Simulation summary

We ran r2SCAN molecular dynamics on the recoil ejection of O from the surface of initially bare TiN(100), then modified (N replaced by 2 O: 8.4 per nm²) (outermost O atom with 2 O-Ti bonds to the surface, 11.01 eV recoil along the outward surface normal, 0.71 nm² cell, 0 K, single trajectory) and found that its mag. moment on the O (atomic spheres, 57.23 fs) is 1.20 μ_B. When the recoil ejection of O from the surface of α-cristobalite SiO2(101) with 4.9 Si-CH3 per nm² (kick along the outward normal to the O atom, which has 2 O-Si bonds to the surface and lies 2.45 Å below the highest atom, 1.63 nm² cell at 0 K, one trajectory after a recoil of 11.92 eV) is calculated with r2SCAN molecular dynamics, the mag. moment on the O (atomic spheres, 4.61 fs) is 0.00 μ_B, the mag. moment on the O (atomic spheres, 9.96 fs) is 0.00 μ_B, the mag. moment on the O (atomic spheres, 15.84 fs) is 0.40 μ_B, the mag. moment on the O (atomic spheres, 26.27 fs) is 1.15 μ_B, the mag. moment on the O (atomic spheres, 39.77 fs) is 1.31 μ_B and the mag. moment on the O (atomic spheres, 56.27 fs) is 1.40 μ_B. When the recoil ejection of O from the surface of bare amorphous HfO2 (outermost O atom with 2 O-Hf bonds to the surface, 10.46 eV recoil along the outward surface normal, 1.19 nm² cell, 0 K, single trajectory) is calculated with r2SCAN molecular dynamics (remark: a learned potential made the glass), the mag. moment on the O (atomic spheres, 4.93 fs) is 0.00 μ_B, the mag. moment on the O (atomic spheres, 10.66 fs) is 0.00 μ_B, the mag. moment on the O (atomic spheres, 16.67 fs) is 0.62 μ_B, the mag. moment on the O (atomic spheres, 25.9 fs) is 1.07 μ_B, the mag. moment on the O (atomic spheres, 36.91 fs) is 1.17 μ_B and the mag. moment on the O (atomic spheres, 49.61 fs) is 1.26 μ_B. We ran r2SCAN molecular dynamics on the recoil ejection of O from the surface of bare monoclinic ZrO2(-111) (kick along the outward normal to the O atom, which has 2 O-Zr bonds to the surface and is outermost, 1.33 nm² cell at 0 K, one trajectory after a recoil of 10.6 eV) and found that its mag. moment on the O (atomic spheres, 56.7 fs) is 1.20 μ_B and its mag. moment on the O (atomic spheres, 69.41 fs) is 1.23 μ_B.